Computed values

With r2SCAN, we obtain for P-4m2 Si3Ge containing P_Si substitutional defects at 3.8×10²⁰ cm⁻³ (1.04% of all Si sites) (ordered alloy, periodic array of neutral dopants, site beside 4 Si, at the undoped r2SCAN lattice, site symmetry -42m) (remark: not checked against measurements; another form is close in energy, and other methods may prefer it) a mean bond distance between the phosphorus atom and its first neighbours of 2.355 Å, an off-site displacement of the phosphorus atom of 0.00 Å and an average first-nearest-neighbor (1NN) distance at the host site prior to substitution of 2.362 Å.